Calculated properties

* gas-phase protolysis Pt(MeCp)(CH3)(NH2)2 + NH3 → Pt(MeCp)(NH2)3 + CH4: ωB97X-D3(BJ) internuclear separation of the reacting Pt–C bond in the first reactant 2.04 angstrom, BO_Mayer(Pt–C) of the reacting bond in reactant 1 0.93, Pt Hirshfeld charge (first reactant) 0.56 e, internuclear distance of the reacting H–N bond in the second reactant 1.01 angstrom, H-N Mayer BO (reacting bond, reactant 2) 1.00
* transition state of the gas-phase ligand exchange PtH(MeCp)(CH3)2 + AlH3 → PtH2(MeCp)(CH3) + AlH2(CH3), spin multiplicity 1, reaction step 1/2: ωB97X-D3(BJ) r(Pt–C) of the scissile bond 2.12 angstrom, MBO of the Pt–C bond that breaks in the reaction 0.73, r(Al–H) of the scissile bond 1.60 angstrom, MBO of the Al–H bond that breaks in the reaction 0.79, r(Pt–H) for the bond made in the reaction 2.38 angstrom, Pt-H Mayer bond order (bond formed by the reaction) 0.11
* the transition state of the gas-phase silylation Pt(CH3)3Cp + SiH4 → Pt(SiH3)(CH3)2Cp + CH4, singlet path, step 1 of 2: ωB97X-D3(BJ) r(Pt–C) of the scissile bond 2.13 angstrom, MBO of the Pt–C bond that breaks in the reaction 0.84, r(H–Si) of the scissile bond 1.74 angstrom, MBO of the H–Si bond that breaks in the reaction 0.38, r(Pt–Si) for the bond made in the reaction 2.42 angstrom, Pt-Si Mayer bond order (bond formed by the reaction) 0.64
* reactant complex of the gas-phase ligand exchange PtH(CH3)(cod) + AlH3 → PtH2(cod) + AlH2(CH3), singlet; cod: 1,5-cyclooctadiene: ωB97X-D3(BJ) r(Pt–C) of the scissile bond 2.07 angstrom, MBO of the Pt–C bond that breaks in the reaction 0.92, r(Al–H) of the scissile bond 1.78 angstrom, MBO of the Al–H bond that breaks in the reaction 0.51, r(Pt–H) for the bond made in the reaction 1.78 angstrom, Pt-H Mayer bond order (bond formed by the reaction) 0.40